Simulation summary

r2SCAN+rVV10 gives the reaction HCl(g) → Cl(surface) + 1/2 H2(g) on initially bare Si(100), with buckled dimers (p(2×2)), after adsorbing 6.8 Cl per nm² (1.18 nm² cell) (remark: this method missed its lab check on metals) a coverage-averaged reaction energy, 0 → this coverage of -1.89 eV.
r2SCAN-D4//PBE0-D3(BJ) gives the gas-phase reaction RuCp(allyl)(CO) + H2 → Ru(allyl)H(CO) + CpH (remark: not checked against measurements; the saddle lies below the separated products; oxidative addition wasn't searched) a ΔH^‡ at 298 K for one step, referenced to isolated reactants of 175.6 kJ mol⁻¹.
r2SCAN+rVV10 gives the reaction Si-CH3 + HCl → Si-Cl + CH4 of one molecule with one Si-CH3 bond in amorphous SiCN:H with a hydrogen content of 39 at.% (simulation cell Si₃₆N₂₂C₂₈H₅₄) (a single 1.87 Å bond, picked for its low TS energy, between the attacked Si (bound to 1 N, 3 C) and the leaving C (bound to 3 H, 1 Si, angles to the bond 111°, 111°, 112°)) (remark: barely checked against measurements; the glass is a bond-switching model; probably about 0.2 eV too low, to judge by coupled cluster on molecules; the highest of 2 saddles; a higher saddle may lie on the way) a transition-state energy relative to the gas-phase molecule and pristine glass of 0.57 eV and an activation energy Ea from the lowest-energy pre-reaction state at the bond of 0.85 eV.
ωB97M(2)//PBE0-D3(BJ) gives the gas-phase reaction Ru(acnac)3 → Ru(acnac)2 + acnac (acnac: 4-methylamino-3-penten-2-onato) (remark: not checked against measurements) a DH_298 (bond dissociation enthalpy) of 354.0 kJ mol⁻¹.